Crystal, Case, Functional, Remark, log10 of the uptake selectivity for Mo(110) over SiO2 (ratio of rates) at 150 °C, log10 of the uptake selectivity for Mo(110) over SiO2 (ratio of rates) at 250 °C
bare Mo(110) versus amorphous SiO2 with 4.1 OH per nm², "initial uptake of tricarbonyl(cycloheptatriene)molybdenum after the inhibitor (dimethylamino)trimethylsilane (100 Pa; a full layer wherever it stays), precursor at 10 Pa", transition-state theory on optB88-vdW//r²SCAN+rVV10 (no better than guessing on published processes), "r2SCAN+rVV10 missed its lab check on sticking probabilities; first steps on ideal surfaces, not a film's selectivity; one patch of a glass that a learned potential made; the slab has a lower form; this approach missed its lab check on selectivity; uptake on Mo(110) is rough; uptake on SiO2 is rough", 18.4, 14.4